| Compound | Symmetry | Theory | Result |
|---|---|---|---|
| Ca2Co intermetallic | C2/m | r²SCAN+rVV10 | average volume of calcium atoms by Bader partitioning 24.1 Å3; average volume of cobalt atoms by Bader partitioning 40.5 Å3 |
| MgB12 (magnesium boride) | Fm-3m | r2SCAN meta-GGA | average volume of magnesium atoms by Bader partitioning 5.4 Å3; average volume of boron atoms by Bader partitioning 8.1 Å3 |
| Ti2Fe3Zn intermetallic | P63/mmc | r2SCAN meta-GGA | average volume of titanium atoms by Bader partitioning 11.2 Å3; average volume of iron atoms by Bader partitioning 14.6 Å3; average volume of zinc atoms by Bader partitioning 14.3 Å3 |
| BiGeF5 | P1 | r2SCAN meta-GGA | average volume of bismuth atoms by Bader partitioning 17.1 Å3; average volume of germanium atoms by Bader partitioning 20.1 Å3; average volume of fluorine atoms by Bader partitioning 15.0 Å3 |
| Pd6GeBi2 | Immm | r2SCAN meta-GGA | average volume of palladium atoms by Bader partitioning 19.0 Å3; average volume of germanium atoms by Bader partitioning 12.8 Å3; average volume of bismuth atoms by Bader partitioning 22.9 Å3 |
| CsMoO8P2 | P21/c | r²SCAN+U | average volume of cesium atoms by Bader partitioning 37.3 Å3; average volume of molybdenum atoms by Bader partitioning 9.8 Å3; average volume of phosphorus atoms by Bader partitioning 2.8 Å3; average volume of oxygen atoms by Bader partitioning 16.4 Å3 |
| Ca3GaGe2 (calcium gallium germanide) | Pnma | r2SCAN meta-GGA | average volume of calcium atoms by Bader partitioning 15.9 Å3; average volume of gallium atoms by Bader partitioning 26.7 Å3; average volume of germanium atoms by Bader partitioning 39.6 Å3 |
| Pt4SnSi | R-3m | r2SCAN meta-GGA | average volume of platinum atoms by Bader partitioning 19.9 Å3; average volume of tin atoms by Bader partitioning 16.0 Å3; average volume of silicon atoms by Bader partitioning 7.0 Å3 |
| LaNi2Zn intermetallic | R-3m | r2SCAN meta-GGA | average volume of lanthanum atoms by Bader partitioning 23.1 Å3; average volume of nickel atoms by Bader partitioning 16.4 Å3; average volume of zinc atoms by Bader partitioning 16.0 Å3 |
| Sc3RhIn2Al3 intermetallic | P-62m | r2SCAN meta-GGA | average volume of scandium atoms by Bader partitioning 12.3 Å3; average volume of rhodium atoms by Bader partitioning 33.4 Å3; average volume of indium atoms by Bader partitioning 33.3 Å3; average volume of aluminum atoms by Bader partitioning 12.6 Å3 |
| FeTaO4 (iron tantalum oxide) | C2/m | r²SCAN+U | average volume of iron atoms by Bader partitioning 7.8 Å3; average volume of tantalum atoms by Bader partitioning 9.5 Å3; average volume of oxygen atoms by Bader partitioning 14.5 Å3 |
| C6H2KN3O7 | P21/m | r²SCAN+rVV10 | average volume of potassium atoms by Bader partitioning 18.8 Å3; average volume of carbon atoms by Bader partitioning 9.0 Å3; average volume of oxygen atoms by Bader partitioning 15.1 Å3; average volume of nitrogen atoms by Bader partitioning 7.2 Å3; average volume of hydrogen atoms by Bader partitioning 5.0 Å3 |